{"compound": "Co2MoSi3", "space_group": "#160", "method": "MACE-MPA-0 (machine-learned potential)", "ΔE_f [eV per atom]": -0.3}
{"compound": "KNbO3", "space_group": "P4mm", "system": "Hf substituting for Nb, 1 in 6", "method": "PBEsol", "remark": "doubtful", "substitution energy E_sub [eV]": 0.2}
{"compound": "Ta2ZnCl6", "space_group": "#12", "method": "r²SCAN+D3(BJ)", "density ρ [g/cm3]": 5.827, "average nearest-neighbor distance ⟨d_NN⟩ [Å]": 2.445, "unit-cell parameter a [Å]": 13.95, "b-axis length [Å]": 3.290, "lattice parameter c [Å]": 8.414, "angle β between the conventional lattice vectors a and c [deg]": 109.2}
{"compound": "(110) W2Rh3Zn surface", "space_group": "#123", "system": "7.8 Å film", "method": "HSEsol", "electron work function [eV]": 4.8}
{"compound": "BaMgO2", "space_group": "Pnma", "method": "SevenNet-0 (machine-learned potential)", "remark": "without LO-TO splitting", "top zone-centre optical mode [1/cm]": 635}
{"compound": "HfTeSe4", "space_group": "#12", "system": "nanosheet, 3 layers", "method": "HSE03+SOC", "remark": "doubtful", "CBM effective mass [m_0]": 0.15}
{"compound": "TiCo4Al5", "space_group": "#123", "system": "palladium at the cobalt position (site 2 of 2), 1 in 16", "method": "r²SCAN", "density of electronic states g(E) within roughly 0.4 eV on either side of the Fermi level [states/eV per atom]": 0.514}
{"compound": "Cs2K2SnGeF12", "space_group": "#5", "method": "HSE06", "ΔE_f [eV per atom]": -2.9}
{"compound": "(110) Hf3Te surface", "space_group": "#82", "system": "7.9 Å film", "method": "r²SCAN", "average nearest-neighbor distance ⟨d_NN⟩ [Å]": 2.887, "film thickness (nucleus to nucleus) [Å]": 6.612, "minimum distance between any two atoms [Å]": 2.779}
{"compound": "Ir3RuO8", "space_group": "R-3", "method": "PBEsol+DMFT", "calculated band gap E_g [eV]": 0.0}
{"compound": "HfZr3C4", "space_group": "R-3m", "system": "P substituting for C (next to 6 Zr), 1 in 16", "method": "HSE06", "density of electronic states g(E) within roughly 0.4 eV on either side of the Fermi level [states/eV per atom]": 0.117}
{"compound": "Au3Ag2In4", "space_group": "#156", "method": "PBEsol", "remark": "without LO-TO splitting", "top zone-centre optical mode [1/cm]": 155}